Simulation summary

r²SCAN on HSE06 geometries predicts that substitutional Co on the Ti site in anatase TiO2 in I41/amd (charge +1, spin 1, about Cs symmetry, nucleus: Ti with 6 O at 1.93 to 1.97 Å, 3.72 Å from the atom with the most spin) (remark: hardly checked against measurements for such a metal; a lower, rearranged state exists; in a test radical the isotropic part was over 25% off the all-electron value) has a ⁴⁷Ti Fermi contact term a_iso of -1.15 MHz and an A_dip(⁴⁷Ti) (A∥ = A_iso + 2A_dip) of -0.28 MHz.